{"compound": "rhombohedral In3GaAlSb5", "space_group": "R3m, no. 160", "method": "HSE06 hybrid DFT", "calculated minimum direct band gap [eV]": 0.286}